First-principles data

Formula; System; Functional; ¹⁴N nuclear quadrupole coupling constant [MHz]; N↑ − N↓ in the atom's Voronoi cell [electrons]
sinoite (Si2N2O); Fe_Si, charge -1, spin 5/2, about C1 symmetry, nucleus: N with 2 Si at 1.67 to 1.68 Å and 1 Fe at 1.91 Å, 1.91 Å from the atom with the most spin; r2SCAN on HSE06 geometries; -1.17; 0.189